First-principles data

Task: estimate the MACE-MPA-0 (machine-learned potential) result for tetragonal SrAg4Ge3 [P4/mmm, No. 123] (remark: without LO-TO splitting).
Answer: ω_max(Γ) 207 cm⁻¹

Q: What does DFT (PBEsol) give for monoclinic ordered LaCdSi0.25Ge0.75 [C2, No. 5] (remark: without LO-TO splitting)?
A: The ω_max(Γ) is 342 cm⁻¹.

Task: estimate the hybrid DFT (HSE06) result for TaRuFeAl [F-43m] (remark: without LO-TO splitting).
Answer: ω_max(Γ) 326 cm⁻¹

Q: What does PET-OMat-S (machine-learned potential) give for WCoCu [I4mm] (remark: without LO-TO splitting)?
A: The ω_max(Γ) is 252 cm⁻¹.